Computed values

1. A-site-ordered perovskite YFe₄Cu₃O₁₂, neutral vacancy on the Cu sublattice (V_Cu), 40-atom cell: r2SCAN (remark: doubtful) density of states within about 0.4 eV of the Fermi level 0.225 states/eV per atom, spin polarisation near the Fermi level 15.35 %, net spin moment of the cell 26.7 μB, largest spin moment on one atom 3.226 μB
2. Pd₃SbO₈ (R-3m): PBEsol density of states within about 0.4 eV of the Fermi level 0.512 states/eV per atom
3. cubic ZrAl₃, Hf at the Zr position (Hf_Zr), 1 in 8: PBEsol density of states within about 0.4 eV of the Fermi level 0.428 states/eV per atom
4. Ti5In (P-62m): HSE06 density of states within about 0.4 eV of the Fermi level 0.638 states/eV per atom
5. LuSi (P2₁/m): HISS density of states within about 0.4 eV of the Fermi level 0.355 states/eV per atom
6. Ca₂Pd₂Ag (C2/m), Cd at the Ag position (Cd_Ag), 1 in 6: r2SCAN density of states within about 0.4 eV of the Fermi level 0.342 states/eV per atom
7. CdZn2P2 (C2/m): PBEsol density of states within about 0.4 eV of the Fermi level 0.151 states/eV per atom
8. WB2 (R-3m), Ti substituting for W, 7.14% Ti: HSE06 density of states within about 0.4 eV of the Fermi level 0.236 states/eV per atom
9. TiZn (P4/mmm), Ta at the Ti position (Ta_Ti), 1 in 16: rVV10 density of states within about 0.4 eV of the Fermi level 0.988 states/eV per atom
10. W₄Ge₃Si₅ (Amm2): rev-vdW-DF2 density of states within about 0.4 eV of the Fermi level 0.186 states/eV per atom
11. rutile-type RuO₂: r2SCAN density of states within about 0.4 eV of the Fermi level 0.615 states/eV per atom
12. La₂Cu₃Al (P6₃/mmc): vdW-DF3-opt1 density of states within about 0.4 eV of the Fermi level 0.516 states/eV per atom
13. Sr₂Rh₄AgSb₃ (P-4m2), Pd at the Rh position (Pd_Rh) (site 1 of 3), 1 in 16: PBEsol density of states within about 0.4 eV of the Fermi level 0.636 states/eV per atom
14. NiBiSe (P2₁3), neutral Bi-on-Ni antisite defect (Bi_Ni), 24-atom cell: LDA density of states within about 0.4 eV of the Fermi level 0.449 states/eV per atom
15. TiCoNiCu (Pmmm), Au substituting for Cu, 1 in 8: vdW-DF2 density of states within about 0.4 eV of the Fermi level 0.492 states/eV per atom
16. Pd9Au2Ag (P4/mmm), Ni substituting for Au, 1 in 4: r2SCAN density of states within about 0.4 eV of the Fermi level 1.054 states/eV per atom, spin polarisation near the Fermi level -24.02 %, largest spin moment on one atom 1.179 μB
17. Ti₂NbMn₃ (P4/mmm): r²SCAN+rVV10 (remark: doubtful) density of states within about 0.4 eV of the Fermi level 0.691 states/eV per atom, spin polarisation near the Fermi level -48.61 %, largest spin moment on one atom 2.783 μB
18. Sc₆ZrSe₈ (I4/mmm), neutral vacancy on the Se sublattice (V_Se) (5-fold site), 30-atom cell: r2SCAN density of states within about 0.4 eV of the Fermi level 0.511 states/eV per atom
19. ScTe (P6₃/mmc), Ta at the Sc position (Ta_Sc), 1 in 16: HISS density of states within about 0.4 eV of the Fermi level 0.438 states/eV per atom
20. Pd₇SnP₂Te₂ (I4/mmm), S at the P position (S_P), 25% S: rev-vdW-DF2 density of states within about 0.4 eV of the Fermi level 0.435 states/eV per atom
21. Sr₂NbO₄ (I4/mmm), Zr at the Nb position (Zr_Nb), 1 in 5: r²SCAN+rVV10 density of states within about 0.4 eV of the Fermi level 0.295 states/eV per atom
22. TiMo₃S₅Se₃ (Cm), In at the Mo position (In_Mo) (site 3 of 3), 1 in 6: rVV10 density of states within about 0.4 eV of the Fermi level 0.347 states/eV per atom
23. AuCu₂Zn (Pmmm), Ag at the Cu position (Ag_Cu), 1 in 16: WC density of states within about 0.4 eV of the Fermi level 0.288 states/eV per atom
24. W2Mo2GeSi7 (P4mm), neutral Ge-on-Mo antisite (next to 10 Si), 48-atom cell: optPBE-vdW density of states within about 0.4 eV of the Fermi level 0.213 states/eV per atom